Task: estimate the GGA-PBE result for the (001) surface of NiLiO2 [I4_1/amd] (4.2 Å film).
Answer: WF 5.36 eV

Q: What does DFT-LDA give for a two-dimensional crystal of BVCGe [R3m] (4 layers) (remark: doubtful)?
A: The WF is 6.51 eV.

Task: estimate the LDA (VWN) result for ZrTiTe4 [P2/m] (remark: doubtful: the k-mesh, or the interpolation on it, may be too coarse).
Answer: near-Fermi-level density of states (DOS, window half-width ≈ 0.2 eV) 0.393 states/eV per atom

Q: What does AM05 give for the (001) surface of TiCr2S4 [C2/m] (15.8 Å film) (remark: doubtful: it includes the strain energy of another functional's geometry)?
A: The surface energy is 0.37 J/m2.

Q: What does HSE give for the (100) surface of BaTe3 [P-421m] (15.8 Å film) (remark: doubtful: the k-mesh, or the interpolation on it, may be too coarse)?
A: The calculated bandgap is 1.41 eV.

Task: estimate the r²SCAN result for ZrTiCrN3 [Imm2].
Answer: magnetization M 0.38 μB per atom

Q: What does CHGNet 0.3.0+D3(BJ) (machine-learned potential) give for the (0001) surface of rhombohedral In2O3 (7.4 Å film)?
A: The surface energy is 1.05 J/m2.

Q: What does GGA-PBEsol give for a neutral Co antisite on the Al site (site 2 of 3) in Al4Cu2CoIr [Cmm2] (32-atom cell)?
A: The near-Fermi-level density of states (DOS, window half-width ≈ 0.4 eV) is 0.300 states/eV per atom, the near-E_F spin polarization is -47.74 %, the net μ_spin per cell is 2.89 Bohr magnetons and the maximum local spin moment is 1.804 Bohr magnetons.

Task: estimate the PBE+D3(BJ) result for a neutral W vacancy in TaWS4 [P-3m1] (36-atom cell).
Answer: average nearest-neighbor outward relaxation at the defect site 0.024 Å and largest displacement of a host atom 0.314 Å

Q: What does GGA-PBEsol give for In2GaAl2P5 [R3m]?
A: The calculated minimum direct energy gap is 0.916 eV.

Q: What does MACE-MPA-0 (machine-learned potential) give for Pb6S5Se [C2/m] (remark: without LO-TO splitting)?
A: The highest Γ-point phonon frequency is 205 cm⁻¹.

Task: estimate the GGA-PBEsol result for Ga substituting for Si (site 3 of 5) in PbSi5C6 [Cm] (1 in 10).
Answer: substitutional energy 1.81 eV

Q: What does RPBE give for Zn substituting for Al in TlAlF4 [I4/mcm] (1 in 4) (remark: doubtful: the moment doesn't fit the electron count, so bands are partly filled on this k-mesh)?
A: The net μ_spin per cell is 0.697 Bohr magnetons and the maximum local spin moment is 0.079 Bohr magnetons.

Q: What does GGA-PBEsol give for the (001) surface of rock-salt VC [Fm-3m] (4.1 Å film)?
A: The WF is 4.03 eV.
As measured, VC (Fm-3m) has a work function of 3.8 eV.

Task: estimate the HSE result for a two-dimensional crystal of ScCuAsCl [R3m] (2 layers) (remark: doubtful: this k-mesh is coarse for a metal).
Answer: WF 3.67 eV

Task: estimate the SCAN result for ordered Al0.625In0.375P0.25As0.25Sb0.5 [Cm].
Answer: calculated bandgap 0.76 eV

Task: estimate the BLYP+D3 result for PbSn2Cs3I9 [P-3m1] (remark: doubtful: the cell and its end members may not have kept one structure).
Answer: CsSnI3–CsPbI3 mixing energy (Pm-3m endmembers as reference) 0.247 meV/atom

Q: What does r²SCAN give for a neutral Nb antisite on the Pd site (site 2 of 2) in alpha-Pd3Nb (36-atom cell)?
A: The near-Fermi-level density of states (DOS, window half-width ≈ 0.4 eV) is 0.594 states/eV per atom.

Q: What does GGA-PBEsol give for the (11-20) surface of ordered HgSe0.5Te0.5 [P3m1] (8.9 Å film)?
A: The CBM depth below vacuum is 4.46 eV.

Task: estimate the GGA-PBEsol result for Y substituting for Zn in ZnO [F-43m] (1 in 16).
Answer: substitutional energy -3.58 eV

Task: estimate the DFT-LDA result for a film with its surfaces parallel to the (110) planes of ZrSiO4 (about 9 Å thick, with Se for the outermost O).
Answer: CBM depth below vacuum 4.41 eV

Task: estimate the GGA-PBEsol result for the (100) surface of GeSc2Se2Te2 [Imm2] (5.6 Å film).
Answer: CBM depth below vacuum 4.18 eV

Task: estimate the GGA-PBEsol result for neutral Li at an interstitial site in ordered Sn0.375Si0.625 [P-43m] (32-atom cell, Sn-rich) (remark: doubtful: it includes the strain energy of another functional's geometry).
Answer: E_f -0.06 eV

Task: estimate the r²SCAN+D3(BJ) result for WTaSe2Te2 [P3m1] (remark: doubtful: the average over energy may be far from the value at the Fermi level itself, and can even change the other way).
Answer: near-Fermi-level density of states (DOS, window half-width ≈ 0.4 eV) 0.386 states/eV per atom

Q: What does GGA-PBEsol give for a N atom occupying an O lattice site in WO3 [Pm-3m] (1 in 24)?
A: The net μ_spin per cell is 1 Bohr magnetons and the maximum local spin moment is 0.463 Bohr magnetons.

Task: estimate the GGA-PBE result for the (001) surface of rock-salt ScN [Fm-3m] (13.4 Å film) (remark: doubtful: it includes the strain energy of another functional's geometry).
Answer: surface energy 1.16 J/m2

Q: What does GGA-PBEsol give for GaP [R-3m]?
A: The calculated largest energy gap near the Fermi level is 0.680 eV and the calculated occupied-unoccupied gap is 0.680 eV.
As measured, GaP (sphalerite, F-43m) has a band gap of 2.35 eV (298 K).

Task: estimate the SevenNet-l3i5 (machine-learned potential) result for the (001) surface of NiCoGeSi [P2_1] (9.1 Å film).
Answer: surface energy 0.78 J/m2

Task: estimate the revPBE+D3(BJ) result for SnPbCs2I4Br2 [Pmmm].
Answer: cell volume per atom 45.4 Å³ per atom

Task: estimate the PW91 result for a film with its surfaces parallel to the (010) planes of ordered Ta0.5Nb0.5 (about 14 Å thick ({110} on the underlying cubic axes), with V for the outermost Nb).
Answer: near-Fermi-level density of states (DOS, window half-width ≈ 0.2 eV) 1.497 states/eV per atom

Task: estimate the r²SCAN+rVV10 result for W substituting for Ti in D019 Ti3Ga [P63/mmc] (1 in 18).
Answer: calculated occupied-unoccupied gap 0.000 eV

Q: What does GFN1-xTB (tight binding) give for ordered In0.75Ga0.25N [P-43m]?
A: The shear sound speed (polycrystalline) is 2.425 km s⁻¹ and the Debye temperature from elastic constants is 320.0 K.